DFT results

CrNb$_2$HfC$_4$ (C2/m)
functional: HSE06
formation energy from the elements: -0.5 eV per atom

GdPt3Ge (P4mm)
functional: r2SCAN
formation energy from the elements: -1.0 eV per atom

AlCu$_3$Ir$_4$ (I4/mmm)
functional: PET-OMAD-S (machine-learned potential)
formation energy from the elements: 0.0 eV per atom

SnCu$_2$SiP$_4$ (I$\bar{4}$)
functional: PBEsol
formation energy from the elements: -0.1 eV per atom

In$_5$La$_4$O$_{13}$ (Pbam)
functional: r2SCAN
formation energy from the elements: -2.6 eV per atom

AlRu$_4$Nb$_2$Ti (R$\bar{3}$m), R-3m order with 50% unlike pairs
functional: SG4
remark: doubtful: it includes the strain energy of another functional's geometry
formation energy from the elements: -0.5 eV per atom

HfTeSe$_4$ (P2/m)
functional: LAK
remark: doubtful: it includes the strain energy of another functional's geometry
formation energy from the elements: -0.7 eV per atom

GaAu$_2$Mn (Fm$\bar{3}$m)
functional: AM05
remark: doubtful: it includes the strain energy of another functional's geometry
formation energy from the elements: -0.1 eV per atom

Ni$_3$SrO$_4$ (Cmmm)
functional: PBEsol
formation energy from the elements: -1.2 eV per atom

CrMoP8 (C2)
functional: LDA
remark: doubtful: it includes the strain energy of another functional's geometry
formation energy from the elements: -0.4 eV per atom

SnAuCu$_6$ (P$\bar{6}$m2)
functional: r2SCAN
formation energy from the elements: 0.0 eV per atom

Al$_2$PtFe (P4/mmm)
functional: PBEsol
formation energy from the elements: -0.7 eV per atom